DFT results

| crystal | symmetry | theory | remark | mean distance from Ir to its 12 nearest neighbours [Å] |
|---|---|---|---|---|
| RhCo3Ir5 | #44 | DFT-PBEsol | doubtful | 2.629 |
| Co4IrPtCu4Al6 | #42 | DFT-PBEsol | - | 2.639 |
| CrIr3Ru2 | #38 | DFT-r2SCAN | - | 2.683 |
| Ta4Co5IrAl6 | #42 | DFT-PBEsol | - | 2.715 |